Computed values

Task: estimate the HSE06-D3(BJ)//r2SCAN+rVV10 result for the reaction O-W(NtBu)2(NMe2)* + H2O + H2O → O-W(NtBu)2(OH)* + HNMe2 + H2O (co-reactant's ligand exchange; following O-H* + W(NtBu)2(NMe2)2 → O-W(NtBu)2(NMe2)* + HNMe2; the grafted W is bonded to one O of the surface) on low-cristobalite SiO2(101) carrying 4.9 single (Q³) SiOH groups per 100 Å² (cell area 1.63 nm²).
Answer: calculated E_gap (thin slab, incl. surface states, before reaction) 5.08 eV, vacuum-referenced highest occupied level of the unreacted slab -6.15 eV, E_LUMO − E_vac of the slab before reaction -1.07 eV, calculated thin-slab Eg at the TS including surface states 4.50 eV, calculated energy gap of the reacted thin slab including surface states once any gaseous product has left 5.30 eV and vacuum-aligned highest occupied eigenvalue of the slab in the final state without any gas-phase product -6.84 eV

Task: estimate the DFT (r2SCAN) result for a Ga atom (bonded to 5 O; 2.99 Å from the defect) at an O vacancy holding one H (charge -1; as H on metal; the missing O was bonded to 3 Ga and 1 Zn; nearest metals Ga at 1.5 Å, Ga at 1.8 Å, Zn at 2.2 Å, Ga at 2.4 Å and Zn at 3.4 Å) in amorphous 1:4:1 indium-gallium-zinc oxide (remark: such values missed their lab check; a learned potential made the glass; it may ionize in a larger cell; metals trap two of the electrons, and in HSE06 such forms are almost never as stable as charge +1).
Answer: gallium-71 quadrupolar coupling C_Q 13.9 MHz and quadrupolar asymmetry 0.70

Task: estimate the B2GP-PLYP-D3(BJ)//ωB97X-D3(BJ) result for the gas-phase dissociative electron attachment e⁻ + PH(NEt2)2 → PH(NEt2)⁻ + NEt2 (remark: not checked against measurements).
Answer: thermochemical threshold at 0 K 2.12 eV

Task: estimate the binary-encounter-Bethe (BEB) theory on G0W0 levels//ωB97X-D3(BJ) result for gaseous BMe3(PMe3) (name: trimethyl(trimethylphosphine)boron) (remark: not checked against measurements).
Answer: total electron-impact ionization cross section at 10 eV 0.213 Å², total electron-impact ionization cross section at 12 eV 1.15 Å², total electron-impact ionization cross section at 15 eV 3.91 Å², total electron-impact ionization cross section at 20 eV 10.1 Å², total electron-impact ionization cross section at 30 eV 18.8 Å² and total electron-impact ionization cross section at 50 eV 25.2 Å²

Task: estimate the r2SCAN on r2SCAN+rVV10 geometries result for one NO molecule in H-containing amorphous SiBCN (8 at.% H, simulated as Si28B24N54C8H10) (remark: not checked against measurements; the glass is a bond-switching model; the search can miss sites where the gas takes an electron or reacts; for the intact gas, which may also react with the glass; may be too low, as a cell with no path isn't counted; in some cells what the saddle joins is unconfirmed, or the barrier is only a lower bound for its path, or the top is approximate, as no saddle converged).
Answer: median Ea for permeation (highest transition state on the easiest route through the glass vs. the free gas, n = 4 cells) 0.98 eV

Task: estimate the ωB97M-V//ωB97X-D3(BJ) result for the gas-phase dissociation Zr(tBu)(OMe)3⁺ → Zr(tBu)(OMe)2 + OCH3⁺ (rearranged) (remark: not checked against measurements).
Answer: fragmentation energy at 0 K 5.39 eV

Task: estimate the PBEsol on rescaled r2SCAN geometries result for a free-standing 0.39 nm thick (101) film of Ta2Si in I4/mcm (6 atomic layers, both faces Ta-terminated and cut 0.34 Å above the next Si layer, 300 K, current along [1-1-1]) (remark: not checked against measurements).
Answer: ballistic-limit G/W 2.69 G₀/nm, Sharvin conductance per unit cross section GSh/A 0.534 ×10¹⁵ S/m², (G_bal/A)/(G_bal/A)_bulk 1.21 and ratio of electrical conductivity to that of the bulk for a common constant relaxation time 0.862

Q: What does HSE06 on r2SCAN geometries give for an In atom (bonded to 7 O; to 6 O without the defect; 3.94 Å from the defect) at interstitial H (charge -1; as H on metal; nearest metals Zn at 1.7 Å, In at 1.9 Å, In at 3.1 Å, Zn at 3.2 Å and In at 3.2 Å) in amorphous 4:1:1 indium-gallium-zinc oxide (remark: such values missed their lab check, which had only other elements; a learned potential made the glass; usually not the lowest form at this charge)?
A: The nuclear quadrupole interaction constant C_Q(¹¹⁵In) is 90 MHz.